Simulation summary

Formula, Space group, Functional, Result
Li4Nb4S7O, Cm, r²SCAN, average distance from O to its 6 nearest neighbors 2.320 Å; average distance from S to its 6 nearest neighbors 2.521 Å
Ba5SrS5O, Cm, HSE, average distance from O to its 6 nearest neighbors 2.979 Å; average distance from S to its 6 nearest neighbors 3.157 Å
Ti6C3O2, C2/m, r²SCAN, average distance from O to its 6 nearest neighbors 2.165 Å